[PET-OMat-S (machine-learned potential)] CoNi2B3 in Cmcm: θ_D from elastic constants = 664.8 K
[GGA-PBE] Ni in Fm-3m: θ_D from elastic constants = 483.6 K [experiment: Debye temperature 375 K (coarse-grained)]
[MACE-MPA-0 (machine-learned potential)] hexagonal VSi2: θ_D from elastic constants = 797.1 K [experiment: Debye temperature 665 K (calorimetric, low-temperature specific heat)]
[PET-OMat-S (machine-learned potential)] ordered Sn1.5Si1.5N4 in Pm: θ_D from elastic constants = 479.2 K
[GGA-PBE] BeCd2S2Se in P3m1: θ_D from elastic constants = 252.9 K
[GGA-PBE] Pb4S2SeTe in P2/m: θ_D from elastic constants = 200.4 K
[PBE+D3(BJ)] wurtzite AlAs in P6_3mc: θ_D from elastic constants = 382.5 K [experiment: AlAs (cubic, F-43m): Debye temperature 417 K (300 K)]
[GGA-PBEsol] MgCd2ZnO4 in P3m1: θ_D from elastic constants = 303.7 K